Simulation summary

Calculations on a free-standing 1.83 nm thick (100) film of Nb [Im-3m] (11 atomic layers, 300 K, current along [001]) with RPBE on rescaled r²SCAN geometries (remark: not checked against measurements) yield a ballistic conductance per width of 28.5 G₀/nm, a ballistic conductance per cross-sectional area of 1.20 ×10¹⁵ S/m², a ratio to the bulk's ballistic conductance per area of 0.635 and a ratio to the bulk's conductivity (at the same constant relaxation time) of 0.509.

Calculations on the second intermediate in the aqueous cleavage of the Si-N bond of Si(OH)2-NH in the ring Si(OH)2NH(SiH2NH)3 (a cluster model of silicon nitride) by HF (3 further explicit waters, etchant at 1 mol/L, associative path; at this point: adduct) with B3LYP-D4/C-PCM yield a Si-N distance (bond to the leaving group) of 2.001 Å, a Si-F distance (new bond) of 1.739 Å and an angle between the new bond and the bond to the leaving group of 176 degrees.

Calculations on the gas-phase reaction Ca(NMe2)2 → CaH(NMe2) + MeN=CH2 with CCSD(T)//PBE0-D3(BJ) (remark: not checked against measurements; the saddle lies below the separated products) yield an activation enthalpy at 298 K (one step) of 87.6 kJ/mol.

With ωB97M-V//r²SCAN+rVV10, we obtain for the etch step (*O)2Si(OH)2 + HF(g) + H2O(g) → (*O)2SiF(OH) + H2O(g) + H2O(g) (HF replacing OH, with H2O as the proton's relay) on silanol-terminated alpha-quartz SiO2 (0001) surface, 9.7 OH nm⁻², all geminal (1.44 nm² cell) (remark: not checked against measurements) a co-adsorption energy of both molecules before reaction (negative if bound) of -0.92 eV, a reaction energy (from the separated reactants to the separated products) of -0.09 eV, a reaction energy (from the separated reactants to the adsorbed products, before desorption) of -1.14 eV and a desorption energy of both gaseous products of 1.05 eV.